Calculated properties

Task: estimate the vdW-DF-C09 result for BaSnNb2O6 in P4/mmm.
Answer: formation energy -2.72 eV/atom

Q: What does MACE-MPA-0 (machine-learned potential) give for GdAu3Al7 in R-3c?
A: The formation energy is -0.52 eV/atom.

Task: estimate the DFT-r2SCAN result for TiNbN2 in P4/mmm (remark: doubtful: it includes the strain energy of another functional's geometry).
Answer: formation energy -1.46 eV/atom

Q: What does DFT-PBEsol give for CaZrB4C4 in P4/m?
A: The formation energy is -0.37 eV/atom.

Q: What does PW91 give for In2Ga3As5 in R3m?
A: The formation energy is -0.30 eV/atom.

Q: What does DFT-PBEsol give for Ir2PdNiSi4 in Pm?
A: The formation energy is -0.68 eV/atom.

Q: What does DFT-PBE give for NaH6TeO6F in R3?
A: The formation energy is -1.19 eV/atom.

Task: estimate the DFT-PBEsol result for ordered MgS0.8Te0.2 in R3m.
Answer: formation energy -1.26 eV/atom

Q: What does DFT-PBE give for Ir2Au2Ga3Si3 in Pm (remark: doubtful: it includes the strain energy of another functional's geometry)?
A: The formation energy is -0.19 eV/atom.

Task: estimate the MS2 result for beta1-NiZn.
Answer: formation energy -0.24 eV/atom

Q: What does SevenNet-0 (machine-learned potential) give for RhNiCuAl3 in Cmcm (remark: doubtful: it relaxed to a cell whose proportions differ from the given one's by over 8%)?
A: The formation energy is -0.57 eV/atom.

Task: estimate the DFT (LDA) result for GeSi5C6 in P3m1 (remark: doubtful: it includes the strain energy of another functional's geometry).
Answer: formation energy -0.13 eV/atom

Task: estimate the DFT-r2SCAN result for Ta3VC4 in Pmmm.
Answer: formation energy -0.66 eV/atom

Task: estimate the DFT-r2SCAN result for NbZr2CN2 in I4mm (remark: doubtful: it includes the strain energy of another functional's geometry).
Answer: formation energy -1.43 eV/atom

Q: What does DFT-PBE give for MnO2 in P42nm?
A: The formation energy is -1.70 eV/atom.
In experiments on MnO2 (pyrolusite, P42/mnm), the formation enthalpy is -520.03 kJ/mol (298 K).

Q: What does DFT (LDA) give for Li3NbO4 in Pnma (remark: doubtful: it includes the strain energy of another functional's geometry)?
A: The formation energy is -2.67 eV/atom.

Q: What does DFT-PBEsol give for LaYAl2O6 in I-42m (remark: doubtful: it includes the strain energy of another functional's geometry)?
A: The formation energy is -3.45 eV/atom.

Q: What does PBE+U give for Rb3Mn2O2F7 in C2/c?
A: The formation energy is -2.54 eV/atom.

Task: estimate the DFT-PBE result for Hf5TaN6 in Amm2.
Answer: formation energy -1.61 eV/atom

Task: estimate the DFT-r2SCAN result for RuIr3Ni2Si3 in P3m1.
Answer: formation energy -0.19 eV/atom

Q: What does PET-OMat-S (machine-learned potential) give for ordered Sn0.75Ge0.25Te in Pm-3m?
A: The formation energy is -0.22 eV/atom.

Q: What does MACE-MPA-0 (machine-learned potential) give for BeGeN2 in P-6m2 (remark: doubtful: it includes the strain energy of another functional's geometry)?
A: The formation energy is 0.30 eV/atom.

Q: What does DFT-PBEsol give for HfZr5N6 in Pmmm?
A: The formation energy is -1.97 eV/atom.

Q: What does DFT (LDA) give for Sc5InN6 in P-3m1?
A: The formation energy is -1.93 eV/atom.

Q: What does DFT (LDA) give for NaBiTi2O6 in P4mm?
A: The formation energy is -2.79 eV/atom.

Q: What does SCAN give for Sr2CuSbO6 in Fm-3m (remark: doubtful: it includes the strain energy of another functional's geometry)?
A: The formation energy is -2.10 eV/atom.

Q: What does MACE-MPA-0 (machine-learned potential) give for GaAlO3 in R32 (R32 order with 88% unlike pairs)?
A: The formation energy is -2.57 eV/atom.

Task: estimate the PET-MAD-S 1.6 (machine-learned potential) result for ordered Sn0.4375Ge0.125Si0.4375 in P3m1.
Answer: formation energy 0.17 eV/atom

Task: estimate the DFT-PBE result for CdMg2Se3 in P-3m1.
Answer: formation energy -0.97 eV/atom

Q: What does DFT-PBEsol give for YSc2N3 in P4/mmm?
A: The formation energy is -1.94 eV/atom.

Q: What does PET-MAD-S 1.6+D3(BJ) (machine-learned potential) give for Y3Al5N8 in Cmm2?
A: The formation energy is -1.50 eV/atom.

Task: estimate the DFT-PBEsol result for VNiSi in F-43m (remark: doubtful: it includes the strain energy of another functional's geometry).
Answer: formation energy -0.36 eV/atom